{"formula": "MnCo3P4", "sg": "Pm", "xc": "r2SCAN meta-GGA", "states at the Fermi level per eV per atom of its element (Mn 3d)": 0.37, "states at the Fermi level per eV per atom of its element (Co 3d)": 0.24, "states at the Fermi level per eV per atom of its element (P 3p)": 0.078}
{"formula": "Sc3MgCu8", "sg": "P3m1", "xc": "r2SCAN meta-GGA", "formation energy [eV per atom]": -0.2}
{"formula": "Mn3Cu4Ge2", "sg": "P-62m", "xc": "r2SCAN meta-GGA", "formation energy [eV per atom]": -0.1}
{"formula": "TlVO(SO4)2", "sg": "P212121", "xc": "r2SCAN meta-GGA", "nearest neighbours (S–O) [Å]": 1.44, "nearest neighbours (V–O) [Å]": 1.55, "nearest neighbours (Tl–O) [Å]": 2.69}
{"formula": "Y3VO5(OH)3", "sg": "P21/m", "xc": "r2SCAN+U shifted to the HSE06 gap", "refractive index at 589 nm (along b)": 1.89, "refractive index at 589 nm (at 12° from a)": 1.90, "refractive index at 589 nm (at 27° from c)": 1.92}
{"formula": "NaCeRhH6", "sg": "F-43m", "xc": "r2SCAN meta-GGA", "reflectance (450 nm) [%]": 11, "reflectance (550 nm) [%]": 14, "reflectance (633 nm) [%]": 15, "reflectance (650 nm) [%]": 15}
{"formula": "C10H13ClN2O4S", "sg": "C2/m", "xc": "r2SCAN+rVV10", "theoretical least direct gap [eV]": 3.30}
{"formula": "Pd4AuBi", "sg": "C2/m", "xc": "r2SCAN meta-GGA", "electrons per atom (filled shells, Bi 6p)": 3.0, "band centre from the Fermi level (filled shells, Bi 6p) [eV]": -4.50}
{"formula": "Mg2Ag2Ga", "sg": "C2/m", "xc": "r2SCAN meta-GGA", "plasma frequency [eV]": 5.80, "rms Fermi velocity [×10⁵ m/s]": 8.96, "resistivity times mean free path [×10⁻¹⁶ Ω m²]": 14.2, "lowest plasma frequency [eV]": 5.19, "highest plasma frequency [eV]": 6.11, "resistivity times mean free path along best axis [×10⁻¹⁶ Ω m²]": 12.1}
{"formula": "Sc3Co2In3", "sg": "P-62m", "xc": "r2SCAN meta-GGA", "largest spin moment within a sphere [μB]": 1.40, "best other order less best altermagnet [meV per magnetic atom]": -3.1}
{"formula": "SrCu2(BO3)2", "sg": "I-42m", "xc": "r2SCAN+U", "largest spin moment within a sphere [μB]": 0.68, "mean spin splitting in the top 1 eV of filled states [eV]": 0.043, "mean spin splitting in the bottom 1 eV of empty states [eV]": 0.018, "best other order less best altermagnet [meV per magnetic atom]": 0.1}
{"formula": "Cs2Li3Br5", "sg": "C2/m", "xc": "r2SCAN+rVV10", "formation energy [eV per atom]": -1.9}